Calculated properties

Hf$_4$NiSn (101) surface (P4/mcc, No. 124), 4.2 Å film
functional: DFT-PBEsol
surface energy per unit area: 1.8 J/m^2

CuAlTe2 (Fdd2)
functional: SevenNet-0 (machine-learned potential)
volume per atom: 28 Å³ per atom